Al3Ti in I4/mmm, at a temperature of 300 K by DFT (r2SCAN) -> median mean free path of heat-carrying phonons 34 nm, median phonon group velocity (heat-carrying modes) 3.6 km s⁻¹, median lifetime of heat-carrying phonons 10 ps
NdNaO2 in I4_1/amd, at a temperature of 300 K by DFT (r2SCAN) -> lattice thermal conductivity along the a axis within a single 100 nm grain 3.6 W/(m·K), lattice contribution to the thermal conductivity along b within one grain of size 100 nm 3.6 W/(m·K), lattice thermal conductivity along the c axis within a single 100 nm grain 3.7 W/(m·K)
BiTi2 in I4/mmm by DFT (r2SCAN) -> volume 21.6 Å3/atom
PbSb2O6-type MnSb2O6, at a temperature of 600 K by r2SCAN+U -> κ_lat (a axis) 5.9 W/(m·K), lattice thermal conductivity along the b axis 5.9 W/(m·K), κph ∥ c 3.0 W/(m·K)
Bi2Ni2TiMg in I-42d by DFT (r2SCAN) -> ε(0) 32.7
NiMgP2O7 in C2 by PBEsol+U (remark: signs depend on the cell's orientation) -> piezoelectric polarisation per unit strain, e14 -0.26 C/m2, piezoelectric polarisation per unit strain, e16 -0.36 C/m2, piezoelectric polarisation per unit strain, e21 0.17 C/m2, piezoelectric polarisation per unit strain, e22 -0.06 C/m2, piezoelectric polarisation per unit strain, e23 0.13 C/m2, piezoelectric polarisation per unit strain, e25 -0.06 C/m2
MoRb2S4 in Pnma by r2SCAN+rVV10 -> Rb a-axis RMS displacement at 298 K 0.157 angstrom, root-mean-square displacement of rubidium atoms along b at 298 K 0.165 angstrom, u_rms,∥c(Rb, 298 K) 0.169 angstrom, Mo a-axis RMS displacement at 298 K 0.124 angstrom, root-mean-square displacement of molybdenum atoms along b at 298 K 0.120 angstrom, u_rms,∥c(Mo, 298 K) 0.123 angstrom
MgPt5P in P4/mmm by DFT (r2SCAN) -> average on-site IFC (Mg) 100 N/m, average on-site IFC (Pt) 183 N/m, average on-site IFC (P) 160 N/m